Compound  Symmetry  System  Functional  Remark  Result
added chlorine atom in amorphous W2C  -  in one cell, at the highest saddle of the easiest endless path, with nearby atoms W 2.26, W 2.32, W 2.36, W 2.43, C 2.58 Å away, without zero-point energy  r²SCAN  not checked against measurements; the glass itself settled at a saddle, which makes this unsure; for H in metallic glasses such barriers are mostly above the measured ones; a learned potential made the glass  permeation activation energy E_P per atom with respect to Cl2 gas 6.21 eV
HCOO adsorbed on Ru(0001) precovered with 9.8 O per nm²  -  1.02 nm² cell  RPBE//rev-vdW-DF2  the same calculation in rev-vdW-DF2 missed its lab check on clean surfaces  formation energy w.r.t. H2O(g) + CH4(g) + H2(g) 1.93 eV; adsorption energy relative to that on the clean surface (positive = destabilized) 0.37 eV
PtAl  P213  self-supporting film (orientation (100), thickness 0.73 nm), 6 atomic layers, both faces Al/Pt-terminated and cut 0.92 Å above the next Al/Pt layer, with 4.2 N atoms/nm² adsorbed in an ordered layer on the top face  r²SCAN  the adsorbed layer is unstable against desorbing as molecules  separation of atomic planes 1 and 2 from the top after relaxation 0.771 Å; separation of atomic planes 2 and 3 from the top after relaxation 1.639 Å; separation of atomic planes 3 and 4 from the top after relaxation 0.809 Å
fluorinated α-Al2O3(0001) with 10.2×10¹⁴ F/cm²  -  top Al atom (originally bonded to 3 F and 3 O) carrying 2 acac (the surface has 2 F fewer), in a rebuilt form of the surface, 1.37 nm² cell  r2SCAN+rVV10  crowded by its periodic images; the surface has many rebuilt forms, and lower ones may exist  displacement of the Al atom toward the vacuum 0.00 Å
Cl/Si(100)-(2×1) with Cl-Si-Si-Cl dimers  -  etch step Cl(g) → Cl (on the site's own Si and its neighbour Si), with the surface's Si-Si (the named bond) parted (the first reaction of Cl• near the Si-Si dimer bond of (*Si)2(*SiCl)SiCl; doped with As; As in place of a subsurface Si, two bonds from the site), 1.18 nm² cell  r2SCAN+rVV10  for very heavy doping, and the dopant's effect is uncertain by about 0.1 eV  dipole change Δμ per cell along the outward surface normal (adsorbed-product state minus starting surface) -0.29 e Å
the reaction Sc(MeCp)3* → Sc(cyclo[C(CH2)CHCHCHCH])(MeCp)2* + H* on Al/Sc-terminated Al3Sc(111) precovered with 3.4 C2H5 per nm²  -  2.03 nm² cell  harmonic transition-state theory on r2SCAN+rVV10//rev-vdW-DF2  the same calculation in rev-vdW-DF2 missed its lab check on clean surfaces' barriers; the surface itself rearranges; the layer rearranges into a higher form than its reference, and a lower one may exist; may be too fast, as any rise to the separated fragments isn't counted  200 °C forward rate constant, log10(k/s⁻¹) 2.2; 300 °C forward rate constant, log10(k/s⁻¹) 3.9; 400 °C forward rate constant, log10(k/s⁻¹) 5.1
exchange reaction ReF6(g) + Al(CH3)2Cl(g) → ReClF5(g) + Al(CH3)2F(g)  -  -  PBE0-D3(BJ)//ωB97X-D3(BJ)  not checked against measurements; strong spin-orbit coupling is left out  transition-state enthalpy at 298 K relative to the separated reactants, doublet path, step 2 of 2 -10.9 kJ mol⁻¹
the reaction SiHCl3* → SiHCl2* + Cl* on Si-terminated tetragonal MoSi2(112) precovered with 4.0 PF3 per nm²  -  1.24 nm² cell  RPBE//rev-vdW-DF2  the layer has a lower arrangement that the search missed; the search may have missed a lower arrangement of the layer; any barrier to entering the layer is left out; only an estimate, as no saddle converged  transition-state energy referenced to the vapour-phase reactant 1.76 eV